Computed values

[DFT-r2SCAN] K2CaMgAs2 (space group P-4m2), Se substitutional on As (Se_As), 1 in 8: substitutional energy = -0.2 eV
[DFT-PBEsol] FePS (space group P21/c), Si substituting for P, 12.5% Si: net magnetic moment of the simulation cell (spin only) = 0.909 Bohr magnetons, maximum spin magnetic moment on a single atom = 0.211 Bohr magnetons
[DFT-HSE06] (10-10) GaAl2N3 surface (space group P31m), 14.1 Å film: EA = 2.6 eV
[DFT-HSE06] (11-20) Mg4Ir2GeSi surface (space group P-6m2), 8.4 Å film: D(E) averaged from about 0.2 eV below to about 0.2 eV above EF = 0.239 states/eV per atom
[DFT-PBEsol] (110) ordered FeGa0.2Al0.8 surface (space group P4/mmm), 8.1 Å film: magnetic moment per atom = 0.7 Bohr magnetons per atom
[DFT-PBEsol] Sr4CaB3N6 (space group Im-3m), O substitutional on N (O_N), 1 in 12: substitutional energy = -2.2 eV
[DFT-r2SCAN] Ta2PdSe6 (space group C2/m), neutral Ta antisite on the Pd site (Ta_Pd), 45-atom cell, from the pure elements (remark: doubtful: it includes the strain energy of another functional's geometry): formation enthalpy = 0.8 eV
[DFT-PBEsol] Cs2MnBr6 (space group Fm-3m), (110) surface, 11.2 Å film: ionization potential (IP) = 6.2 eV
[r²SCAN+SOC] (11-20) BaSrPtGe surface (space group R3m), 6.6 Å film: D(E) averaged from about 0.2 eV below to about 0.2 eV above EF = 0.876 states/eV per atom
[DFT-r2SCAN] In2SbSe (space group P4/mmm), (110) surface, 11.9 Å film: mean nearest-neighbour distance = 2.876 Å, geometric slab thickness excluding atomic radii = 9.580 Å, min. internuclear distance = 2.768 Å
[DFT-r2SCAN] (001) WPt8 surface (space group I4/mmm), 3.9 Å film: mean nearest-neighbour distance = 2.571 Å, geometric slab thickness excluding atomic radii = 2.503 Å, min. internuclear distance = 2.565 Å
[vdW-DF3-opt1] (001) Co4GaSe8 surface (space group F-43m), 10.0 Å film (remark: doubtful: it includes the strain energy of another functional's geometry): γ_surf = 0.4 J m⁻²
[SCAN+rVV10] cerium monoxide (space group Fm-3m): cell volume per atom = 15 A^3/atom
[DFT-r2SCAN] β-mercury sulfide, Cl substitutional on S (Cl_S), 1 in 16 (remark: doubtful): substitutional energy = -0.4 eV
[DFT-HSE06] (010) InAl3As3Sb surface (space group Cm), 4.2 Å film: calculated band gap Eg = 2.4 eV
[PBEsol+D3(BJ)] (0001) gold surface (space group R-3m), 21.4 Å film (remark: doubtful): work function φ = 5.3 eV; vs lab value: Au (Fm-3m): work function = 5.1 eV (approximate)
[DFT-PBEsol] SrLa2S2F4 (space group I4/mmm): cell volume per atom = 18 A^3/atom
[DFT-r2SCAN] SnGe8C (space group Cm): incompressibility = 76 GPa
[HISS] In4GaP4As (space group Imm2), (010) surface, 8.2 Å film: EA = 3.8 eV
[PBEsol+U] alpha-manganese molybdate (space group C2/m), Al substitutional on Mn (Al_Mn) (site 2 of 2), 12.5% Al (remark: not the ground state): net magnetic moment of the simulation cell (spin only) = 34 Bohr magnetons, maximum spin magnetic moment on a single atom = 4.593 Bohr magnetons
[DFT-r2SCAN] (001) trinickel aluminide surface (space group Pmmn), 4.3 Å film: γ_surf = 2.1 J m⁻²
[HSE06+D3] ZrS2I2 (space group P-1), sheet, 2 layers: calculated band gap Eg = 2.3 eV
[WC] (010) α-rubidium telluride surface (space group Pnma), 11.0 Å film (remark: doubtful: it includes the strain energy of another functional's geometry): γ_surf = 0.2 J m⁻²
[DFT-HSE06] (11-20) Y3Sb2Se surface (space group P-3m1), 4.2 Å film: calculated band gap Eg = 0.0 eV
[r²SCAN+rVV10] rhombohedral CrCl3 (space group R-3) (remark: doubtful): electron band mass = 2.65 m₀
[DFT-PBEsol] ordered Hf1.5Zr0.5Rh (space group P4mm), Nb substitutional on Zr (Nb_Zr), 1 in 4: D(E) averaged from about 0.4 eV below to about 0.4 eV above EF = 0.730 states/eV per atom
[HSE03] (110) ordered ZrIn0.5Al0.5 surface (space group Pmmm), 10.0 Å film: D(E) averaged from about 0.2 eV below to about 0.2 eV above EF = 0.704 states/eV per atom
[DFT-PBEsol] (100) Pt4Cu5Ge surface (space group P-1), 8.5 Å film: D(E) averaged from about 0.2 eV below to about 0.2 eV above EF = 0.400 states/eV per atom
[DFT-r2SCAN] Mg2TiAu3 (space group P4/mmm), (101) surface, 12.1 Å film: mean nearest-neighbour distance = 2.772 Å, geometric slab thickness excluding atomic radii = 11.26 Å, min. internuclear distance = 2.711 Å
[HSE12] CuSn2, (001) film, about 12 Å thick, with Al for the outermost Sn (remark: doubtful): D(E) averaged from about 0.2 eV below to about 0.2 eV above EF = 0.390 states/eV per atom
[DFT-PBEsol] NiV2S4 (space group C2/m), (001) surface, 10.4 Å film: work function φ = 5.2 eV
[PET-OMAD-S (machine-learned potential)] SrCaYAgSe4 (space group P2/m): isotropic aggregate VS = 2.203 km s⁻¹, θD from elastic constants = 249.4 K